Simulation summary

Q: What does r2SCAN meta-GGA give for Sn3Cu3Li5Na in P3m1?
A: The density is 5.09 g/cm³, the energy above competing phases is 34 meV/atom, the cohesive energy is 2.81 eV/atom and the states at Fermi level is 0.28 per eV per atom.